crystal  case  theory  remark  molar entropy of adsorption (harmonic) at 250 °C and 1 bar [J/(mol K)]
amorphous HfO2 with 6.7 OH per nm², carrying the product of Ru(tmm)(CO)3 → Ru(tmm)(CO)2* + CO  H2 adsorbed, 1.19 nm² supercell  r²SCAN+rVV10  one patch of a glass that a learned potential made  -77
pristine Mo(110)  (2,4-dimethylpentadienyl)(ethylcyclopentadienyl)ruthenium adsorbed, 1.12 nm² supercell  r²SCAN+rVV10  crowded by its periodic images; the adsorbed molecule has a nearly broken bond  -209